DFT results

Task: estimate the r2SCAN meta-GGA result for a neutral Sc vacancy (next to 12 Sc) in YSc4 (I4/mmm) (simulation box of 25 atoms).
Answer: density of states N(E) averaged over approximately EF ± 0.4 eV 1.788 states/eV per atom